r²SCAN+rVV10 run on triclinic W5Na4S20 (P1) finished: average volume per atom = 23 Å3/atom
r2SCAN meta-GGA run on rhombohedral Sr3AlB3O9 (R-3) finished: average volume per atom = 11 Å3/atom
r2SCAN meta-GGA run on CaPdF4 (I4/mcm) finished: average volume per atom = 13 Å3/atom
r2SCAN meta-GGA run on rhombohedral Co3CrHf2 (R-3m) finished: average volume per atom = 14 Å3/atom
r²SCAN+U run on rhombohedral Ni3KTeO8 (R-3) finished: average volume per atom = 15 Å3/atom
HSE06+D3 run on orthorhombic GaMgCsTe3 (Cmcm) finished: average volume per atom = 32 Å3/atom
r2SCAN meta-GGA run on Ni4O3 (P2/m) finished: average volume per atom = 10 Å3/atom
r2SCAN meta-GGA run on CuMn2Te6 (Pbca) finished: average volume per atom = 27 Å3/atom
r²SCAN+rVV10 run on CsPt2Zn2 (I4/mmm) finished: average volume per atom = 21 Å3/atom
r2SCAN meta-GGA run on orthorhombic strontium tungstate (SrWO4) (Cmc2_1) finished: average volume per atom = 13 Å3/atom
r²SCAN+rVV10 run on triclinic Bi19RhMg19Sr2LiNa18 (P1) finished: average volume per atom = 28 Å3/atom
r²SCAN+rVV10 run on monoclinic BiLi7S2 (C2/m) finished: average volume per atom = 17 Å3/atom
r2SCAN meta-GGA run on Mo5TcGe6Si6 (Cmm2) finished: average volume per atom = 15 Å3/atom
r2SCAN meta-GGA run on trigonal Tl2Zr2Sc2C3 (P-3m1) finished: average volume per atom = 17 Å3/atom
r2SCAN meta-GGA run on Ca4HfN4 (Cmcm) finished: average volume per atom = 17 Å3/atom
r2SCAN meta-GGA run on monoclinic PbBaO2 (P2_1/c) finished: average volume per atom = 20 Å3/atom